[DFT-PBEsol] Nb2GeC MAX phase (space group P63/mmc): atomic volume = 14 Å³ per atom
[DFT-PBEsol] ZrPdAl (space group P63/mmc): out-of-plane (c-axis) ρλ product = 9.776 10⁻¹⁶ Ω m²
[hybrid DFT (HSE06)] Sc2NbVSi2 (space group P-4m2): average DOS within approximately ±0.4 eV of the Fermi level = 0.402 states/eV per atom, spin polarization P close to the Fermi level = 23.09 %
[PBEsol+U] Sr3Co2O6 (space group I4/mmm): average DOS within approximately ±0.4 eV of the Fermi level = 0.440 states/eV per atom, spin polarization P close to the Fermi level = 35.05 %, largest local spin magnetic moment μ_spin = 2.198 Bohr magnetons